DFT results

1. amorphous InGaO_x (In/Ga = 2/1), In atom (bonded to 5 O and 1 H; to 6 O without the defect; 1.90 Å from the defect) at interstitial H (charge -1; as H on metal; nearest metals Ga at 1.7 Å, In at 1.9 Å, Ga at 3.0 Å, In at 3.2 Å and In at 3.4 Å): HSE06 on r2SCAN geometries (remark: such values missed their lab check, which had only other elements; a learned potential made the glass; the structure isn't a minimum in HSE06; usually not the lowest form at this charge) quadrupole coupling C_Q of ¹¹⁵In -181 MHz
2. amorphous oxide with a metal composition of In:Ga:Zn = 5:1:3, In atom (bonded to 6 O at 2.16 to 2.57 Å), quenched sample no. 6, free of defects: LAK on r2SCAN geometries (remark: such values missed their lab check, which had only other elements; a learned potential made the glass) quadrupole coupling C_Q of ¹¹⁵In -142 MHz
3. amorphous oxide with a metal composition of In:Ga:Zn = 2:1:3, In atom (with a share of the trapped electrons; neighbours O at 2.07, 2.24, 2.24 and 2.61 Å; nearest metal Zn at 2.80 Å; 2.66 Å from the defect) at interstitial H (charge -1; as a hydroxyl; nearest metals Zn at 2.5 Å, In at 2.7 Å, Zn at 2.7 Å, Zn at 2.8 Å and In at 3.1 Å): HSE06 on r2SCAN geometries (remark: such values missed their lab check, which had only other elements; a learned potential made the glass; metals trap two of the electrons, and in HSE06 such forms are almost never as stable as charge +1; includes a lasting rearrangement of the glass) quadrupole coupling C_Q of ¹¹⁵In -407 MHz, field-gradient asymmetry η 0.13
4. amorphous In-Zn oxide (In:Zn = 5:1), In atom (bonded to 5 O at 2.07 to 2.23 Å), defect-free, quenched sample 4: LAK on r2SCAN geometries (remark: such values missed their lab check, which had only other elements; a learned potential made the glass) quadrupole coupling C_Q of ¹¹⁵In -140 MHz